scandium oxysulphide [P-3m1, trigonal] / hybrid DFT (HSE06) / calculated minimum direct energy gap: 3.92 eV / D_calc: 3.80 g/cm3 / E_compound − E_competing phases: 8 meV/atom
NaLi2Ca3Mg3SbAs2Te3 [P3m1, trigonal] / DFT (r2SCAN) / calculated minimum direct energy gap: 1.82 eV
YRh(BO3)2 [R-3, rhombohedral] / hybrid DFT (HSE06) / calculated minimum direct energy gap: 4.02 eV
YScTe2Se2 [P21/c] / hybrid DFT (HSE06) / calculated minimum direct energy gap: 1.01 eV
YSiHBrF3 [P2/m, monoclinic] / hybrid DFT (HSE06) / calculated minimum direct energy gap: 3.28 eV / bandgap calculated with spin–orbit coupling (SOC): 3.28 eV
Na4Ca(CN2)3 [Im-3m, cubic] / hybrid DFT (HSE06) / calculated minimum direct energy gap: 4.61 eV
BeP [Pbca] / r2SCANh / calculated minimum direct energy gap: 2.26 eV / D_calc: 2.49 g/cm3 / E_compound − E_competing phases: 110 meV/atom
LiAuGa2Te4 [P-4m2, tetragonal] / hybrid DFT (HSE06) / calculated minimum direct energy gap: 0.48 eV
ThCN [C2/m, monoclinic] / hybrid DFT (HSE06) / calculated minimum direct energy gap: 2.91 eV
As2O2S [P1, triclinic] / hybrid DFT (HSE06) / calculated minimum direct energy gap: 3.55 eV
Cu2BeSiSe4 [Pmn21, orthorhombic] / hybrid DFT (HSE06) / calculated minimum direct energy gap: 1.92 eV
Ag2InAlO4 [P-3m1] / hybrid DFT (HSE06) / calculated minimum direct energy gap: 3.00 eV